DFT results

PBEsol gives substitutional Ag on the Sr site (Ag_Sr) in Al4SrO7 [C2/c, No. 15] (1 in 4) a substitution energy E_sub of 7.84 eV.
LDA predicts that Cd substituting for Zn in RbZnInAs2 [C2/m] (1 in 6) (remark: doubtful: it includes the strain energy of another functional's geometry) has a substitution energy E_sub of 0.08 eV.